1. Ti2HfPb3O9 [Cmmm]: r2SCAN lattice constant a 5.661 Å, unit-cell parameter b 16.97 Å, unit cell dimension c 4.023 Å, D_calc 8.937 g/cm3, ⟨dNN⟩ 2.092 Å, min. O–1NN distance 1.904 Å
2. Al5InN3As3 [P3m1], at 6 GPa: PBE+D3(BJ) lattice constant a 3.181 Å, unit cell dimension c 20.79 Å, D_calc 4.708 g/cm3, ⟨dNN⟩ 2.058 Å, min. Al–1NN distance 1.832 Å, d_max from Al to its first coordination shell 1.947 Å
3. H12CuSnN2O6 [P-1], +1.5% biaxial strain in the (100) plane: r2SCAN+D3(BJ) lattice constant a 4.745 Å, unit-cell parameter b 5.594 Å, unit cell dimension c 6.703 Å, D_calc 3.138 g/cm3, ⟨dNN⟩ 1.093 Å, min. Sn–1NN distance 2.053 Å
4. SiSn [P-6m2]: PBE lattice constant a 4.270 Å, unit cell dimension c 7.046 Å, D_calc 4.382 g/cm3, ⟨dNN⟩ 2.503 Å
5. FeMnLi2O4 [P2], +0.75% uniaxial strain along [010]: PBEsol lattice constant a 2.862 Å, unit-cell parameter b 5.946 Å, D_calc 4.508 g/cm3, ⟨dNN⟩ 1.968 Å, min. Fe–1NN distance 1.909 Å, average transverse strain -0.227 %
6. NiCdMgF6 [P-31c]: PBE+U lattice constant a 5.261 Å, unit cell dimension c 9.648 Å
7. tetragonal Ruddlesden-Popper Hf2Sr3O7 [I4/mmm], +1.6% biaxial strain in the (001) plane: r2SCAN lattice constant a 4.173 Å, unit cell dimension c 20.72 Å, D_calc 6.734 g/cm3, ⟨dNN⟩ 2.194 Å, min. Hf–1NN distance 2.052 Å, d_max from Hf to its first coordination shell 2.087 Å
8. ZnPb2SnO5 [P3m1]: rev-vdW-DF2 lattice constant a 3.350 Å, unit cell dimension c 14.86 Å, D_calc 7.801 g/cm3, ⟨dNN⟩ 2.157 Å
9. Ta3Hf [Cmmm], +1.5% uniaxial strain along [001]: PBEsol lattice constant a 3.273 Å, unit-cell parameter b 4.722 Å, unit cell dimension c 9.607 Å, D_calc 16.14 g/cm3, ⟨dNN⟩ 2.833 Å, min. Ta–1NN distance 2.820 Å
10. GeSiC2 [P3m1], -1% biaxial strain in the (0001) plane: PBEsol lattice constant a 3.118 Å, unit cell dimension c 10.35 Å, D_calc 4.752 g/cm3, ⟨dNN⟩ 1.905 Å, min. Ge–1NN distance 1.930 Å, d_max from Ge to its first coordination shell 1.990 Å
11. TiVO4 [Cmmm], -3% uniaxial strain along [010]: PBE lattice constant a 6.493 Å, unit-cell parameter b 6.380 Å, unit cell dimension c 2.945 Å, D_calc 4.432 g/cm3, ⟨dNN⟩ 1.937 Å, min. Ti–1NN distance 1.960 Å
12. CuPt-ordered AlGaAs2: PBEsol lattice constant a 4.012 Å, unit cell dimension c 19.65 Å, D_calc 4.483 g/cm3, ⟨dNN⟩ 2.456 Å
13. Bi2Na2Se3S [Imm2]: LDA lattice constant a 5.728 Å, unit-cell parameter b 5.780 Å, unit cell dimension c 11.78 Å, D_calc 6.242 g/cm3, ⟨dNN⟩ 2.842 Å
14. CuMgO2 [P21/m]: r2SCAN lattice constant a 7.442 Å, unit-cell parameter b 2.862 Å, unit cell dimension c 7.458 Å, D_calc 5.060 g/cm3, ⟨dNN⟩ 1.989 Å, angle between the a and c axes of the conventional cell 97.92 deg
15. rhombohedral bismuth iron oxide [R3c]: r2SCAN lattice constant a 5.574 Å, unit cell dimension c 13.84 Å, D_calc 8.368 g/cm3, ⟨dNN⟩ 2.015 Å [experiment: a = 5.581, c = 13.876 Å (rhombohedral perovskite, powder, calcined at 800 C, multiphase sample, XRD Rietveld), density = 8.37 g/cm³]
16. AlGa2In3N6 [P3m1], +0.5% uniaxial strain along [0001]: PBEsol lattice constant a 3.330 Å, unit cell dimension c 16.60 Å, D_calc 6.198 g/cm3, ⟨dNN⟩ 2.006 Å, min. N–1NN distance 1.887 Å, d_max from N to its first coordination shell 2.175 Å